{"formula": "Ti3N2", "sg": "R3m", "xc": "PBEsol", "D(E) averaged from about 0.2 eV below to about 0.2 eV above EF [states/eV per atom]": 0.721, "unscreened plasma energy averaged over polarisation directions [eV]": 2.743, "Drude plasma frequency for light polarized in the basal plane [eV]": 2.650, "ωp ∥ c [eV]": 2.921, "ρ × λ (directional average) [10⁻¹⁶ Ω m²]": 14.74, "in-plane ρλ product [10⁻¹⁶ Ω m²]": 15.65}
{"formula": "cubic LiAu2Sn", "sg": "Fm-3m, No. 225", "xc": "WC", "D(E) averaged from about 0.2 eV below to about 0.2 eV above EF [states/eV per atom]": 0.287}
{"formula": "cubic NbTiMn4", "sg": "F-43m, No. 216", "xc": "r²SCAN", "remark": "doubtful", "D(E) averaged from about 0.2 eV below to about 0.2 eV above EF [states/eV per atom]": 0.520, "spin polarisation of the electronic states near the Fermi level [%]": 44.81, "GH [GPa]": 94.27, "Young's modulus (Voigt–Reuss–Hill average) [GPa]": 239.1, "C11 [GPa]": 294.5, "C12 [GPa]": 110.4}
{"formula": "orthorhombic ScInAuAl", "sg": "Pmmm, No. 47", "case": "on the lattice of ScInGaAl", "xc": "revTPSS", "D(E) averaged from about 0.2 eV below to about 0.2 eV above EF [states/eV per atom]": 0.442}
{"formula": "cubic tungsten dioxide (WO2)", "sg": "Fm-3m, No. 225", "case": "+1% biaxial strain in the (001) plane", "xc": "PBEsol", "D(E) averaged from about 0.2 eV below to about 0.2 eV above EF [states/eV per atom]": 1.362, "average band velocity magnitude at EF [10⁵ m/s]": 2.052, "unscreened plasma energy averaged over polarisation directions [eV]": 4.446, "Drude plasma frequency for light polarized in the basal plane [eV]": 4.312, "ωp ∥ c [eV]": 4.702, "ρ × λ (directional average) [10⁻¹⁶ Ω m²]": 5.993}
{"formula": "tetragonal TiTa2W3", "sg": "P4/mmm, No. 123", "xc": "OFR2", "D(E) averaged from about 0.2 eV below to about 0.2 eV above EF [states/eV per atom]": 1.077}
{"formula": "CaCuO2", "sg": "P4/mmm", "xc": "PBEsol", "D(E) averaged from about 0.2 eV below to about 0.2 eV above EF [states/eV per atom]": 0.175, "average band velocity magnitude at EF [10⁵ m/s]": 6.709, "unscreened plasma energy averaged over polarisation directions [eV]": 4.352, "Drude plasma frequency for light polarized in the basal plane [eV]": 5.312, "ωp ∥ c [eV]": 0.616, "ρ × λ (directional average) [10⁻¹⁶ Ω m²]": 18.29}
{"formula": "tetragonal Mg4AuIn", "sg": "I422, No. 97", "xc": "AM05+SOC", "D(E) averaged from about 0.2 eV below to about 0.2 eV above EF [states/eV per atom]": 0.367}